Computed values

lead(II) zirconate (PbZrO3) (P4mm)
functional: LAK
calculated E_gap: 2.80 eV

HfZr2N3 (I4/mmm), (110) surface, 4.5 Å film
functional: r2SCAN meta-GGA
work function Φ: 2.53 eV

MgZn3O4 (P3m1), (11-20) surface, 8.2 Å film
functional: DFT (PBE)
surface energy γ: 1.00 J m⁻²

Ge4SnSiN8 (R3m)
functional: PBE0
calculated largest eigenvalue gap in the neighborhood of the Fermi level: 3.369 eV
calculated E_LUMO − E_HOMO: 3.369 eV

TiCrC2 (R-3m), neutral vacant Cr site, 28-atom cell, from the pure elements
functional: DFT (PBEsol)
defect formation energy: 4.97 eV

Na4Br3Cl (Pm-3m)
functional: DFT (PBE)
mean clamped-ion dielectric constant: 2.744
direction-averaged n(0): 1.657
ne − no: 0.000

AlIn2Ga3As6 (P31m), (10-10) surface, 18.4 Å film
functional: DFT (PBEsol)
avg. NN distance rNN: 2.478 Å
film thickness (nucleus to nucleus): 16.88 Å
shortest nearest-neighbor distance: 2.425 Å

In3GaO6 (R3)
functional: DFT (PBE)
CBM effective mass: 0.15 m₀

Cd2P3Cl (C2/c)
functional: HSE06@PBE
calculated lowest direct band-gap energy E_dir: 2.235 eV

MgCd4HgSe6 (Cm)
functional: AM05
atomic volume: 28.6 Å³/atom

WMoTe4 (Pm), two-dimensional crystal, 2 layers
functional: PBE+D3(BJ)
cleavage energy Ecl: 0.60 J m⁻²

Cs2NaScF6 (Fm-3m)
functional: SevenNet-l3i5+D3(BJ) (machine-learned potential)
atomic volume: 17.5 Å³/atom

GeSb2Te4 (C2/m)
functional: r2SCAN meta-GGA
remark: doubtful: the k-mesh, or the interpolation on it, may be too coarse
lattice parameter a: 7.376 Å
lattice constant b: 4.339 Å

GeSb2Se4, two-dimensional crystal
functional: rev-vdW-DF2
remark: doubtful
E_vac − E_CBM: 4.96 eV

Ba3SrSi8 (R32)
functional: DFT (PBEsol)
calculated E_LUMO − E_HOMO: 0.000 eV

AlBAsSb (R3m), (11-20) surface, 7.8 Å film
functional: HSE06 hybrid DFT
ionization energy: 5.38 eV

RuAl2N3 (Pmmn), (0 1 0) surface, 4.2 Å film
functional: DFT (PBE)
density of states within about 0.2 eV of the Fermi energy: 0.383 states/eV per atom

ZrWS4 (Pc), Sb atom occupying a S lattice site (next to 5 S, 2 W and 2 Zr), 6.25% Sb
functional: DFT (PBE)
density of states within about 0.4 eV of the Fermi energy: 0.458 states/eV per atom

Al12P9Sb2As (Cm), neutral P-on-Al antisite defect (site 8 of 8), 24-atom cell, from the pure elements
functional: SevenNet-0 (machine-learned potential)
defect formation energy: 1.98 eV

GaAlAsSb (P3m1), (11-20) surface, 6.3 Å film
functional: DFT (PBE)
avg. NN distance rNN: 2.520 Å
film thickness (nucleus to nucleus): 4.904 Å
shortest nearest-neighbor distance: 2.447 Å

zinc blende aluminum monophosphide (F-43m), (1 1 0) surface, 11.7 Å film
functional: DFT (PBE)
ionization energy: 5.72 eV

SnPbS2 (P4/mmm)
functional: r2SCAN meta-GGA
remark: doubtful: the cell and its end members may not have kept one structure
ΔH_mix relative to PbS (Fm-3m) and SnS (Fm-3m): 8.079 meV/atom

WC-type molybdenum monocarbide, (11-20) surface, 5.8 Å film
functional: r2SCAN meta-GGA
density of states within about 0.2 eV of the Fermi energy: 0.522 states/eV per atom

In8Al4P10SbAs (Cm)
functional: PBE+D3
atomic volume: 25.0 Å³/atom